DFT results

TiPt3 in Pmmn, no. 59 by r2SCAN -> energy of formation -0.88 eV per atom
MgZrSe2 in P63/mmc by SCAN -> energy of formation -1.40 eV per atom
Mg2LuAu2Ga2 in R-3m, no. 166 by PBEsol -> energy of formation -0.57 eV per atom
Sb2Ir2O7 in Fd-3m, no. 227 by MACE-MPA-0 (machine-learned potential) -> energy of formation -1.09 eV per atom
MnCo3Al2 in P-3m1, no. 164 by r2SCAN -> energy of formation -0.45 eV per atom
CrAu3 in I4/mmm, no. 139 by SevenNet-l3i5 (machine-learned potential) -> energy of formation 0.06 eV per atom
MgZrBi in P4/nmm, no. 129 by PET-OMat-S (machine-learned potential) -> energy of formation -0.32 eV per atom
Hf6Ga2Ge in P4/mmm, no. 123 by vdW-DF-cx (remark: doubtful: it includes the strain energy of another functional's geometry) -> energy of formation 0.10 eV per atom
Ba2IrRhAs2F2 in P-4m2, no. 115 by PBEsol -> energy of formation -1.89 eV per atom
In3BN2As2 in Pmm2, no. 25 by r2SCAN -> energy of formation 0.21 eV per atom
InPF6 in R-3, no. 148 by rSCAN (remark: doubtful: it includes the strain energy of another functional's geometry) -> energy of formation -2.62 eV per atom
TiOBr in Pmmn by rVV10 -> energy of formation -2.35 eV per atom
HfPtS4 in I4_1md, no. 109 by r2SCAN-L (remark: doubtful: it includes the strain energy of another functional's geometry) -> energy of formation -0.82 eV per atom
YScTl2Te4 in P2/m, no. 10 by PBEsol -> energy of formation -0.96 eV per atom
TaMoPt8 in Cmmm by r2SCAN -> energy of formation -0.31 eV per atom
YIrSi3 in I4mm, no. 107 by HSE06 (remark: doubtful: it includes the strain energy of another functional's geometry) -> energy of formation -0.89 eV per atom
Au4In3Sb in I4/mmm, no. 139 by PBEsol -> energy of formation -0.12 eV per atom
Ta4GaB in P4/mcc, no. 124 by rSCAN (remark: doubtful: it includes the strain energy of another functional's geometry) -> energy of formation -0.48 eV per atom
TlCuSe in P6_3/mmc, no. 194 by PET-OMAD-S (machine-learned potential) -> energy of formation -0.21 eV per atom [experimental value: TlCuSe (P4/nmm): formation enthalpy -81.37 kJ/mol (298 K, EMF)]
CdMg3Se4 in I-42m, no. 121 by HSE06 -> energy of formation -1.25 eV per atom
Nb6AlGa in Amm2, no. 38 by r2SCAN -> energy of formation -0.25 eV per atom
CoPdSn2 in P-3m1, no. 164 by PET-OMat-S (machine-learned potential) -> energy of formation -0.28 eV per atom
MoSn2S2Se4 in P3m1, no. 156 by LDA (remark: doubtful: it includes the strain energy of another functional's geometry) -> energy of formation -0.35 eV per atom
Rb4HgP2 in R-3m, no. 166 by r2SCAN -> energy of formation -0.46 eV per atom
BaSrPbRuO6 in F-43m, no. 216 by MACE-MPA-0 (machine-learned potential) (remark: not the ground state) -> energy of formation -1.82 eV per atom
RuW3Ni2Ag2Al8 in Fmmm, no. 69 by BEEF-vdW -> energy of formation -0.15 eV per atom
YAgGa in C2/m by AM05 (remark: doubtful: it includes the strain energy of another functional's geometry) -> energy of formation -0.54 eV per atom
SrAg2SnS4 in I222, no. 23 by MS0 -> energy of formation -0.78 eV per atom
Co3Ga in Fm-3m, no. 225 by LDA -> energy of formation -0.11 eV per atom
TaMo3 in Immm, no. 71 by PBEsol -> energy of formation -0.12 eV per atom
V7Ru in Im-3m, no. 229 by LDA -> energy of formation -0.16 eV per atom
Li2CuBiS4 in Pc, no. 7 by rSCAN (remark: doubtful: it includes the strain energy of another functional's geometry) -> energy of formation -0.68 eV per atom